Crystal  Symmetry  Functional  Magnetization M [μ_B/atom]
intermetallic La2ScMg  Imm2  r2SCAN  0.00